First-principles data

## Sr₂Pt₂Sn in #71
r²SCAN results
electron occupation of the 5d subshell per platinum atom: 9.3
mean energy of the filled platinum 5d states measured from the Fermi level: -2.98 eV
electron occupation of the 5s subshell per tin atom: 1.6
mean energy of the filled tin 5s states measured from the Fermi level: -7.48 eV
electron occupation of the 5p subshell per tin atom: 3.4
mean energy of the filled tin 5p states measured from the Fermi level: -2.57 eV

## Y₈GaTe₄S₃ in #166
r2SCAN+rVV10 results
electron occupation of the 4d subshell per yttrium atom: 2.1
electron occupation of the 4s subshell per gallium atom: 1.2
mean energy of the filled gallium 4s states measured from the Fermi level: -6.33 eV
electron occupation of the 4p subshell per gallium atom: 2.6
mean energy of the filled gallium 4p states measured from the Fermi level: -1.40 eV
electron occupation of the 5s subshell per tellurium atom: 1.6

## TbNi2B2C in I4/mmm
r²SCAN results
electron occupation of the 5d subshell per terbium atom: 2.0
mean energy of the filled terbium 5d states measured from the Fermi level: -4.01 eV
electron occupation of the 3d subshell per nickel atom: 8.8
mean energy of the filled nickel 3d states measured from the Fermi level: -2.58 eV
electron occupation of the 2p subshell per boron atom: 2.6
mean energy of the filled boron 2p states measured from the Fermi level: -4.91 eV

## Ti₂FeCoPt₂Al₂ in #115
r²SCAN results
electron occupation of the 3d subshell per titanium atom: 2.9
mean energy of the filled titanium 3d states measured from the Fermi level: -2.72 eV
electron occupation of the 3d subshell per iron atom: 6.9
mean energy of the filled iron 3d states measured from the Fermi level: -1.85 eV
electron occupation of the 3d subshell per cobalt atom: 7.8
mean energy of the filled cobalt 3d states measured from the Fermi level: -2.58 eV